First-principles data

Crystal, Case, Theory, Remark, Result
isolated Ne atom on unsupported monolayer MoSe₂ (1H phase) with one upper-surface Se vacancy, -, transition-state theory on r²SCAN+rVV10, "not checked against measurements; bonds of the sheet break open; new bonds form within the sheet; rough, by a factor of ten or more; no tunnelling", "log10 of the permeation rate per pore in s⁻¹ from the gas at 1 bar and 25 °C -99.4; log₁₀ of the preexponential factor A in s⁻¹ for crossing the membrane, per opening, from gas at 25 °C and 1 bar 5.9; log10 of the permeation rate per pore in s⁻¹ from the gas at 1 bar and 400 °C -40.5; log₁₀ of the preexponential factor A in s⁻¹ for crossing the membrane, per opening, from gas at 400 °C and 1 bar 6.2"
one fluorine atom on free-standing monolayer hexagonal BN with a Stone–Wales defect, "relaxed defect has inequivalent sides, one taken as the top", transition-state theory on rev-vdW-DF2 on r²SCAN+rVV10 geometries, "not checked against measurements; bonds of the sheet break open; the atom heals the defect; rough, by a factor of ten or more; no tunnelling", "log₁₀ of the TST rate in s⁻¹ for crossing the sheet, starting where a guest arriving from above lands, 25 °C -46.1; log₁₀ of the TST rate in s⁻¹ for crossing the sheet, starting where a guest arriving from above lands, 400 °C -13.5"